We ran r2SCAN meta-GGA on Sc2CuAgSn2S6 (Cm, no. 8) (-1% uniaxial strain parallel to [100]) and found that its lowest optical phonon frequency at Γ (imaginary shown as negative) is 24.72 cm-1, its orientationally averaged electronic relative permittivity ε_r,∞ is 9.753 and its zero-frequency electronic refractive index (directional average) is 3.123. We ran DFT (PBEsol) on HfNb2Mo (P4/mmm, no. 123) ([001]–[100] shear strain: +4.5%) and found that its lowest optical phonon frequency at Γ (imaginary shown as negative) is 106.2 cm-1. We ran DFT (PBEsol) on ZnGdPtGe2 (I-4m2, no. 119) (in the MgGdPtGe2 lattice) and found that its lowest optical phonon frequency at Γ (imaginary shown as negative) is 35.47 cm-1. When Hf3TiBi2P2 (P3m1, no. 156) is calculated with DFT (PBEsol), the lowest optical phonon frequency at Γ (imaginary shown as negative) is 69.90 cm-1.